Simulation summary

1. PtAgF6 in R-3, at 12 GPa: DFT-r2SCAN atomic volume 11.5 Å^3/atom
2. RhNiCu2Al4 in Imm2: DFT-PBEsol formation energy -0.56 eV atom⁻¹
3. TaZnPd6 in P-6m2: PET-OMat-S (machine-learned potential) (remark: without LO-TO splitting) highest-frequency Γ mode without LO–TO splitting 219 cm-1
4. Cd2Be4Se3S3 in P1: mBJ calculated electronic band gap 3.64 eV
5. Sn4AtI7 in Cm: DFT (LDA) harmonic mean of the directional hole effective masses 0.516 mₑ
6. YTiPt6 in P4/mmm: r2SCAN+SOC atomic volume 16.1 Å^3/atom
7. SrPdSb3 in I4mm: DFT-HSE06 calculated electronic band gap 0.00 eV
8. ordered Mg0.5Hg0.5Te in C2/c: DFT-HSE06 calculated electronic band gap 1.53 eV